formula & space group & system & method & ΔEf [eV/atom] \\
\hline
NbHfP2 & P-3m1 & P-3m1 order with 25% unlike pairs & PET-MAD-S 1.6 (machine-learned potential) & -1.16 \\